* CuInS2 (R3m), (11-20) surface, 3.9 Å film: N12-SX calculated band gap 2.48 eV; vs experimental value: bulk CuInS2 (I-42d): band gap 1.53 eV (bulk)
* CaNiCN (P4/nmm), (100) surface, 8.6 Å film: HSE06 calculated band gap 0.00 eV
* Ba₃C₃N₃Rh(0001) (P6₃/m), 8.6 Å thin film: PBEsol calculated band gap 0.00 eV
* ordered CaZn₀.₅Cd₀.₅As₀.₇₅P₀.₂₅ (Pm): HSE06 calculated band gap 1.13 eV
* CaAu3Zn3, (0001) film, about 10 Å thick (on the ordered crystal's own axes): r2SCAN calculated band gap 0.00 eV
* La₄Sc intermetallic (I4/mmm): HSE06 calculated band gap 0.00 eV
* ordered Cd₀.₂Zn₀.₈Se₀.₂Te₀.₈(1 0 0) (Imm2), 8.6 Å thin film: r²SCAN+D3(BJ) calculated band gap 2.20 eV
* Au₆AgIn₂ intermetallic, thin (100)-oriented layer, ~9 Å thick, outermost In replaced by Cd: HSEsol calculated band gap 0.00 eV
* LaZrPd₂ intermetallic (P4/mmm), (1 1 0) surface, 4.7 Å thin film: AM05 calculated band gap 0.00 eV
* Sc₃C (scandium carbide) (R-3m), (11-20) surface, 8.2 Å thin film: r²SCAN+rVV10 calculated band gap 0.00 eV
* Hf₂S₄Se₂Ta (C2/m): rVV10 calculated band gap 0.00 eV
* GeBiTe3 (P-31m): B1WC calculated band gap 0.93 eV
* BaZn2AlSn (I4mm): HSE06 calculated band gap 0.00 eV
* LiMgInO₃ (lithium magnesium indium oxide) (Imm2), (0 1 0) surface, 6.4 Å thin film: HSE06 calculated band gap 3.67 eV
* IrCo7Ni2 (C2/m), (100) surface, 6.2 Å film: LDA calculated band gap 0.00 eV
* C1b MnRhSb(1 1 0), 4.2 Å thin film: r2SCAN calculated band gap 0.00 eV